DFT results

Compound & Symmetry & Theory & Remark & Magnetic moment [μB per atom] \\
\hline
La2PoI2 & P-3m1 & vdW-DF3-opt2 & - & 0.00 \\
Mg2CdZn2S5 & I-4m2 & r2SCAN+rVV10 & - & 0.00 \\
Heusler Ni2TaGa & - & DFT-r2SCAN & - & 0.00 \\
MnFeAl & P4/nmm & DFT-r2SCAN & - & 0.00 \\
TmCuGa3 & I4mm & DFT-r2SCAN & 4f moments left out & 0.00 \\
vacancy-ordered double perovskite Rb2PdBr6 & Fm-3m & r2SCAN+rVV10 & - & 0.00 \\
ScIn2Te4 & R-3m & rev-vdW-DF2 & - & 0.00 \\
CuGa2AsSe2 & I-4m2 & r2SCAN+rVV10 & - & 0.00 \\
YBi3Ru4O14 & R-3m & DFT-r2SCAN & the magnetic order is undecided & 0.01 \\
ordered TiGe0.5Si1.5 & Pmmn & DFT-PBEsol & - & 0.00 \\
CuAlGeSe4 & I-4 & DFT-HSE06 & - & 0.00 \\
Be8Cd7PbGe16P32 & I-4 & HSEsol & - & 0.00 \\
Zn12Mo11TeO48 & C2 & r2SCANh & - & 0.00 \\
Pd15P2 & R-3 & DFT-r2SCAN & - & 0.00 \\
W5Re & Cmmm & DFT-r2SCAN & - & 0.00 \\
Ca16TiGe15O48 & P-1 & r2SCANh & - & 0.00 \\
ZrNiGe2 & Cmcm & DFT-r2SCAN & - & 0.00 \\
ordered HgSe0.25S0.75 & P-43m & DFT-r2SCAN & - & 0.00 \\
Ni2GaGe3 & C2221 & DFT-r2SCAN & - & 0.00 \\
Ca3LaPd4 & P4/mmm & DFT-r2SCAN & - & 0.00 \\
RbTi3NbO9 & Pmn21 & DFT-r2SCAN & - & 0.00 \\
V2C & P-3m1 & DFT-r2SCAN & - & 0.00 \\
Ba3Au3Zn & Cmcm & r2SCAN+rVV10 & - & 0.00 \\
Sc6GeTe5 & C2/m & DFT-r2SCAN & - & 0.00 \\
Ba4GaGe3 & Pmm2 & DFT-r2SCAN & the magnetic order is undecided & 0.07 \\
ordered MgTe0.5Se0.5 & I-42d & r2SCAN+rVV10 & - & 0.00 \\
Ag16Hg8Ge7IrS32 & P1 & DFT-r2SCAN & - & 0.00 \\
Pb18PdTiO22 & I4 & HSE06+D3 & - & 0.00 \\
TiV2WSb4O20 & P2 & r2SCAN+rVV10 & - & 0.00 \\
Ca2PN3 & Cmce & DFT-HSE06 & - & 0.00 \\
La2MgRu2 & C2/c & DFT-r2SCAN & - & 0.00 \\
TlNi3S3 & R-3 & DFT-r2SCAN & - & 0.00 \\